r2SCAN run on (010) Na₃MgHP₂O₈ surface (P-1, triclinic), terminated by a half layer of NaMg over 2 O finished: shift of the outer Na atoms toward the vacuum, relative to the slab midplane = -0.25 angstrom, shift of the outer Mg atoms toward the vacuum, relative to the slab midplane = -1.24 angstrom
PBE0 run on hexagonal La₂O₃ (P-3m1, trigonal), H–vacancy complex (Hᵢ–V_La) (remark: the host may rearrange around v_La–H_i(+1); the host may rearrange around v_La(0)) finished: binding energy of the complex (isolated defects minus complex) for V_La⁰ + Hᵢ¹⁺ ⇌ (V_La–Hᵢ)¹⁺ = 1.10 eV
HSE06 run on Zn₀.₆₂₅Mg₀.₃₇₅GeO₃ (R-3, rhombohedral), random substitutional alloy finished: computed electronic band gap = 4.85 eV
r2SCAN run on (110) Bi₁₂SiO₂₀ surface (I23, cubic), terminated by Bi over 3 O, from the bulk band edges finished: ionization energy = 5.65 eV
r2SCAN run on CsCl-type RuSi (Pm-3m, cubic), dilute Mo impurity (remark: it replaces Ru) finished: solution energy E_sol at solute saturation = 0.41 eV, volume change = 1.8 Å³ per solute atom
r2SCAN with HSE06 band edges run on CuGa3As2Se2 (P-4m2), Ga on Cu's site, in the growth that favours it most (remark: further charges may be stable) finished: E_f(q = +2, EF = E_VBM) = -0.23 eV, E_f(q = +1, EF = E_VBM) = 0.72 eV, E_f(q = 0, EF = E_VBM) = 1.68 eV
r2SCAN with HSE06 band edges run on La₂AgP₂O (C2/m, monoclinic), C at the O position (CO), at the chemical potential limit most favorable to the defect (remark: further charges may be stable) finished: midgap formation energy = 3.56 eV
r2SCAN with HSE06 band edges run on PtSi₃As₂ (P1, triclinic), C at the As position (CAs), lattice site 1a (0.94 0.56 0.59), growth environment most favourable for its incorporation finished: E_f(q = 0, EF = E_VBM) = 2.47 eV, E_f(q = -1, EF = E_VBM) = 2.48 eV
r2SCAN run on Mn3CoB4 (Pm), (001) surface, ending in Mn over B finished: electron work function = 3.39 eV
r2SCAN run on 211 MAX phase V₂AlC, dilute La impurity (remark: it replaces Al) finished: solution energy E_sol at solute saturation = 3.25 eV, volume change = 13.0 Å³ per solute atom
r2SCAN run on (001) Sr₃Ge₂N₂ surface (P2₁/m, monoclinic), terminated by Sr (out of SrGe) over N, Ge (out of SrGe) and Sr finished: electron work function = 2.52 eV
r2SCAN+rVV10 with HSE06 band edges run on KLaS₂ (R-3m, rhombohedral), Zr at the La position (ZrLa) (remark: further charges may be stable) finished: trap level Et − Ev (0/1+) = 2.73 eV, trap depth Ec − Et (0/1+) = 0.76 eV